Calculated properties

Calculations on a Sn–C defect pair (Sn_Si–C_Si) in alpha-quartz silicon(IV) oxide (charge +1, spin 1/2, about C1 symmetry, nucleus: O with 2 Si at 1.60 to 1.62 Å, 2.56 Å from the atom with the most spin) with r2SCAN on HSE06 geometries (remark: in a test radical the isotropic part was over 25% off the all-electron value) yield an isotropic part of the ¹⁷O hyperfine tensor of -5.29 MHz and an electron–nuclear dipolar coupling constant T for ¹⁷O (A∥ = A_iso + 2T) of -12.9 MHz.